DFT results

ferruccite (NaBF4) (Cmcm), (001) face, film thickness 10.4 Å
functional: r²SCAN
mean distance to the nearest neighbour: 1.548 Å
distance between the film's outermost nuclei: 9.017 Å
shortest distance between two atoms: 1.389 Å

CuBS2 (I-42d), (110) surface, 5.3 Å film
functional: GGA-PBEsol
mean distance to the nearest neighbour: 1.948 Å
distance between the film's outermost nuclei: 4.298 Å
shortest distance between two atoms: 1.791 Å

Sb2OTe2 (C2/m), freestanding sheet, number of layers: 1
functional: PBE+D3
ionization potential: 4.19 eV

ordered Si0.5Ge0.5 (Pmma)
functional: GGA-PBE
calculated widest gap near the Fermi level: 0.384 eV
calculated gap between filled and empty levels: 0.384 eV
lab value: Si0.5Ge0.5 (alloy, amorphous): optical gap = 1.43 eV (film, hydrogenated a-Si,Ge:H, about 50 at.% Ge, magnetron sputtered, Tauc plot)